Computed values

orthorhombic HfO2 (hafnium oxide) [Pca21], Si substituting for Hf next to Mg substituting for Hf (Si_{Hf}–Mg_{Hf}), charge -1, spin 1/2, about C1 symmetry, nucleus: Hf with 7 O at 2.09 to 2.22 Å, 3.58 Å from the atom with the most spin by r²SCAN on HSE06 geometries (remark: this charge is never the stable one; the electron may be partly the host's own) => net spin on the atom (in its Voronoi cell) -0.001 electrons
alpha-Al2O3 [R-3c], Cl on O's site next to La on Al's site, charge 0, spin 1/2, about C1 symmetry, nucleus: Al with 5 O at 1.79 to 1.95 Å and 1 Cl at 2.25 Å, 3.4 Å from the atom with the most spin by hybrid DFT (HSE06) (remark: this charge is never the stable one) => net spin on the atom (in its Voronoi cell) 0.013 electrons, net s spin on the atom (in its PAW sphere) 0.006 electrons, net p spin on the atom (in its PAW sphere) 0.003 electrons, net d spin on the atom (in its PAW sphere) 0.001 electrons
monoclinic zirconia, Ta substituting for Zr next to Hf substituting for Zr (Ta_{Zr}–Hf_{Zr}), charge 0, spin 1/2, about C1 symmetry, nucleus: Zr with 7 O at 2.05 to 2.29 Å, 3.44 Å from the atom with the most spin by hybrid DFT (HSE06) => net spin on the atom (in its Voronoi cell) 0.012 electrons, net s spin on the atom (in its PAW sphere) 0.003 electrons, net d spin on the atom (in its PAW sphere) 0.009 electrons
hexagonal lanthanum oxide [P-3m1], O vacancy defect next to Hf substituting for La (v_{O}–Hf_{La}), charge -2, spin 3/2, on the O site with 4 La at a mean 2.39 Å, about C3v symmetry, nucleus: La with 7 O at 2.39 to 2.79 Å, 3.87 Å from the atom with the most spin, mean of 3 alike by hybrid DFT (HSE06) (remark: the ground state is unsure) => net spin on the atom (in its Voronoi cell) 0.033 electrons, net p spin on the atom (in its PAW sphere) 0.001 electrons, net d spin on the atom (in its PAW sphere) 0.013 electrons, net f spin on the atom (in its PAW sphere) 0.005 electrons
Si (silicon), Co at an interstitial site next to a substitutional In dopant (Co_{i}–In_{Si}), charge 0, spin 1, about C3v symmetry, nucleus: Si with 4 Si at 2.36 to 2.39 Å and 1 Co at 2.73 Å, 2.73 Å from the atom with the most spin, mean of 3 alike by r²SCAN on HSE06 geometries => net spin on the atom (in its Voronoi cell) -0.009 electrons
4H-silicon carbide [P63mc], Ti substituting for Si next to a Si antisite on the C site (Ti_{Si}–Si_{C}), 4H polytype, charge -1, spin 1/2, on the quasi-cubic site of C and the quasi-cubic site of Si, about Cs symmetry, nucleus: Si with 4 C at 1.84 to 1.89 Å, 3.16 Å from the atom with the most spin, mean of 2 alike by hybrid DFT (HSE06) => net spin on the atom (in its Voronoi cell) 0.005 electrons, net s spin on the atom (in its PAW sphere) 0.002 electrons, net p spin on the atom (in its PAW sphere) 0.001 electrons
tetragonal HfSiO4 (hafnium silicate) [I41/amd], P substituting for Si next to N substituting for O (P_{Si}–N_{O}), charge +1, spin 1/2, about Cs symmetry, nucleus: P with 3 O at 1.54 Å and 1 N at 1.63 Å, part of the defect, 1.63 Å from the atom with the most spin by PBEsol on HSE06 geometries => net spin on the atom (in its Voronoi cell) 0.013 electrons
ordered Hf0.5Zr0.5O2 [Pc], W substituting for Hf next to Mg substituting for Hf (W_{Hf}–Mg_{Hf}), polar orthorhombic phase, Hf and Zr in alternate (001) planes, charge -2, spin 1, about C1 symmetry, nucleus: W with 7 O at 2.02 to 2.29 Å, part of the defect and with the most spin by r²SCAN on HSE06 geometries => net spin on the atom (in its Voronoi cell) 1.470 electrons